formula  space group  measured  method  result
LiSr2CuH6  Pm-3m, cubic  -  r2SCAN+rVV10  density 3.93 g/cm³; energy above competing phases 21 meV/atom; cohesive energy 2.87 eV/atom
LaFe2Ge2  I4/mmm, tetragonal  -  DFT (LDA)  density 8.10 g/cm³; states at Fermi level 0.67 per eV per atom
MgSnN2 (magnesium tin nitride)  I-42d, tetragonal  -  DFT-r2SCAN  density 5.09 g/cm³; cohesive energy 4.12 eV/atom
Sr3Sc2O5I2  Cmmm  -  r2SCAN+rVV10  density 4.65 g/cm³; energy above competing phases 11 meV/atom; cohesive energy 5.79 eV/atom
delafossite LuAgO2  -  -  DFT-r2SCAN  density 8.38 g/cm³; energy above competing phases -4 meV/atom; cohesive energy 5.69 eV/atom
BiPtSe  P213  -  r2SCAN+rVV10  density 11.83 g/cm³; energy above competing phases -32 meV/atom; cohesive energy 4.18 eV/atom; states at Fermi level 0.46 per eV per atom
Ba3Co(CN)3  P63/m  -  DFT-r2SCAN  density 4.43 g/cm³; energy above competing phases -145 meV/atom; cohesive energy 5.54 eV/atom
Hg3Te2I2  I212121, orthorhombic  Hg3Te2I2 (monoclinic, C2/c): density 7.508 g/cm³ (calculated from X-ray cell)  r2SCAN+rVV10  density 7.45 g/cm³; energy above competing phases -47 meV/atom; cohesive energy 1.74 eV/atom